With DFT-HSE06, we obtain for tetragonal Be<sub>2</sub>PdS<sub>3</sub> in P4<sub>2</sub>/mmc a calculated direct gap E<sub>g</sub>^dir of 2.55 eV.

Calculations on CsSbBr6 in R-3 with DFT-HSE06 yield a calculated direct gap E<sub>g</sub>^dir of 2.13 eV.

With DFT-HSE06, we obtain for AuPSe in R-3 a calculated direct gap E<sub>g</sub>^dir of 1.99 eV.

When Cu2HgSnSe4 (I-42m) is measured, the band gap is 0.17 eV (tetragonal) and the density is 6.45 g/cm³ (tetragonal). With DFT-HSE06, we obtain for stannite-type Cu<sub>2</sub>HgSnSe<sub>4</sub> a calculated direct gap E<sub>g</sub>^dir of 0.35 eV and a crystal density of 6.35 g/cm³.

With DFT-HSE06, we obtain for tetragonal VBO<sub>4</sub> in I-4 a calculated direct gap E<sub>g</sub>^dir of 4.50 eV.

Calculations on orthorhombic Lu<sub>4</sub>N<sub>2</sub>S<sub>3</sub> in Pnnm with DFT-HSE06 yield a calculated direct gap E<sub>g</sub>^dir of 2.45 eV, a crystal density of 7.89 g/cm³ and an energy relative to competing phases of 78 meV atom⁻¹.

Calculations on LiFeSi2O6 in P21 with r²SCAN+U yield a calculated direct gap E<sub>g</sub>^dir of 1.68 eV.

With DFT-r2SCAN, we obtain for Na6CuPd2O6 in Immm a calculated direct gap E<sub>g</sub>^dir of 1.47 eV.